{"formula": "amorphous Si3N4 with 4.3×10¹⁴ cm⁻² NH2 and 4.3×10¹⁴ cm⁻² NH", "case": "reaction C3H8Cl2NSi* + H* → C3H9Cl2NSi at a full inhibitor layer of trichloro(propyl)silane (bound by Si(nPr)Cl3 + H* → SiC3H7Cl2* + HCl; 2.6 per nm²), 1.16 nm² supercell", "xc": "transition-state theory on r²SCAN+rVV10", "remark": "this method missed its lab check on layers' densities and losses; its edge-sharing tetrahedra may be unusually reactive; one patch of a glass that a learned potential made; other bonds change too; the loss may only thin the layer; the slab has a lower form", "log10 of the net rate per site in s⁻¹, ignoring competing reactions (150 °C)": -19.3, "log10 of the net rate per site in s⁻¹, ignoring competing reactions (250 °C)": -13.1, "log10 of the net rate per site in s⁻¹, ignoring competing reactions (350 °C)": -8.8, "log10 of the net rate per site in s⁻¹, ignoring competing reactions (450 °C)": -5.7}
{"formula": "methylated amorphous SiO2 (a model of SiOCH), with 2.8 Si-CH3 and 1.4 OH per nm², carrying the product of O-H* + Mo(NtBu)2(NMe2)2 → O-Mo(NtBu)2(NMe2)* + HNMe2", "case": "reaction Mo(NtBu)2(NMe2)* + H2 → MoH(NtBu)2* + HNMe2, lateral cell area 1.45 nm², under 10 Pa of gas", "xc": "transition-state theory on HSE06-D3(BJ)//r²SCAN+rVV10", "remark": "not checked against measurements; one patch of a glass that a learned potential made; the reference surface relaxed to a lower form; the slab may have a lower form", "log10 of the net rate per site in s⁻¹, ignoring competing reactions (150 °C)": -12.9, "log10 of the net rate per site in s⁻¹, ignoring competing reactions (250 °C)": -9.9, "log10 of the net rate per site in s⁻¹, ignoring competing reactions (350 °C)": -7.9, "log10 of the net rate per site in s⁻¹, ignoring competing reactions (450 °C)": -6.5}
{"formula": "amorphous Al2O3 with 7.2 OH per nm²", "case": "reaction Mo(CO)6 → Mo(CO)5* + CO at a full inhibitor layer of pivalic acid (bound by tBuCOOH + OH* → C5H9O2* + H2O; 3.6 per nm²), less one molecule per cell,, 1.11 nm² cell, gas at 10 Pa", "xc": "transition-state theory on HSE06-D3(BJ)//r²SCAN+rVV10", "remark": "not checked against measurements; one patch of a glass that a learned potential made; the slab has a lower form; with estimated vibrations", "log10 of the net rate per site in s⁻¹, ignoring competing reactions (150 °C)": -20.5, "log10 of the net rate per site in s⁻¹, ignoring competing reactions (250 °C)": -16.6, "log10 of the net rate per site in s⁻¹, ignoring competing reactions (350 °C)": -14.0}
{"formula": "OH-terminated amorphous HfO2 (6.7 OH nm⁻²)", "case": "reaction O-H* + Hf(OtBu)4 → O-Hf(OtBu)3* + tBuOH (Hf(OtBu)4 = tetrakis(tert-butoxo)hafnium) at a full inhibitor layer of ethanol (bound by EtOH + OH* → C2H5O* + H2O; 5.9 per nm²), lateral cell area 1.19 nm², under 10 Pa of gas", "xc": "transition-state theory on rev-vdW-DF2//r²SCAN+rVV10", "remark": "not checked against measurements; a lower path may exist; crowded by its periodic images; from a constrained structure, not a true saddle; one patch of a glass that a learned potential made; the final products' energy is unknown; with estimated vibrations", "log10 of the net rate per site in s⁻¹, ignoring competing reactions (150 °C)": -68.5, "log10 of the net rate per site in s⁻¹, ignoring competing reactions (250 °C)": -57.0, "log10 of the net rate per site in s⁻¹, ignoring competing reactions (350 °C)": -49.2}